DFT results

Compound & Symmetry & Case & Method & Remark & Result & observed \\
\hline
GaMo$_2$WSi$_5$ & P1 & - & r2SCAN meta-GGA & - & bulk modulus 217 GPa & - \\
VTa$_4$Si$_3$ & I4/mcm & - & DFT (PBEsol) & - & shear modulus 124 GPa; Young's modulus 315 GPa & - \\
W$_5$Sr$_7$O$_{22}$ & P$\bar{1}$ & - & HSE06 hybrid DFT & - & volume 16 Å³/atom & - \\
monocalcium aluminate (CaAl$_2$O$_4$) & Cmcm & - & r2SCAN meta-GGA & - & formation energy -3.3 eV/atom & CaAl2O4 (P21/c): formation enthalpy -2327 kJ/mol (298 K) \\
ZnMg$_2$Te$_3$O$_{12}$ & P$\bar{3}$1m & - & r2SCAN meta-GGA & - & calculated band gap 2.0 eV & - \\
BeIrTi$_2$(331) surface & Fm$\bar{3}$m & - & r2SCAN meta-GGA & - & work function 3.8 eV & - \\
TcAl$_7$Ag$_7$HF$_{32}$ & P1 & - & HSE06 hybrid DFT & - & calculated band gap 2.8 eV & - \\
Ti2CuAg & P4/nmm & - & r2SCAN meta-GGA & - & shear modulus 52 GPa; Young's modulus 137 GPa & - \\
PtBaSb & P6$_3$/mmc & - & r2SCAN meta-GGA & - & net magnetic moment 0.0 μB/atom & - \\
Ca3BN3 & P4/mmm & - & HSE06 hybrid DFT & - & calculated band gap 1.3 eV & - \\
V$_8$B$_8$H & Pm & NM calculation & r2SCAN meta-GGA & - & formation energy -0.8 eV/atom & - \\
SnLa$_3$CsTe$_3$ & R3m & - & r2SCAN meta-GGA & - & shear modulus 18 GPa; Young's modulus 46 GPa & - \\
Ag$_2$RaGeS$_4$ & I222 & - & r2SCAN meta-GGA & - & electronic permittivity by r2SCAN 5.66 & - \\
MgHf(BO3)2 & R-3 & - & HSE06 hybrid DFT & - & calculated least direct gap 6.95 eV; calculated band gap with spin-orbit coupling 6.78 eV & - \\
Ta$_3$Sn$_3$Al$_4$S$_{20}$ & P1 & - & r2SCAN meta-GGA & - & shear modulus 12 GPa; Young's modulus 30 GPa & - \\
Li2MgGeTe4 & Pmn21 & - & derived from HSE06, and from the study of doping limits (r2SCAN, against HSE06's band edges) & - & span between the two doping limits 0.62 eV & - \\
Y6WO12 & R-3 & - & DD-r2SCANH with spin-orbit coupling & - & excess of the least direct gap over the band gap by DD-r2SCANH 0.06 eV & - \\
AcSn3 & Pm-3m & (221) surface & r2SCAN meta-GGA & - & work function 3.4 eV & - \\
ZrMg$_2$Te$_4$ & P2/m & - & r2SCAN+rVV10 & - & volume 29 Å³/atom & - \\
Cu$_2$BaO$_4$ & Cmmm & - & r2SCAN meta-GGA & - & density 4.98 g/cm³; energy above competing phases -69 meV/atom; cohesive energy 4.47 eV/atom & - \\
GdY7Si8O28 & P1 & - & PBE0 & - & formation energy -3.4 eV/atom & - \\
Sr15Be(O2)16 & Cm & (010) surface & r2SCAN meta-GGA & perhaps lowered by a distortion & surface energy 1.1 J/m2 & - \\
CsSc4O2N3 & R-3m & - & r2SCAN+rVV10 & - & bulk modulus 158 GPa & - \\
Zn$_{24}$Ir$_8$B & P$\bar{1}$ & - & r2SCAN meta-GGA & - & density 11.54 g/cm³; energy above competing phases 69 meV/atom; cohesive energy 3.17 eV/atom; states at Fermi level 0.31 per eV per atom & - \\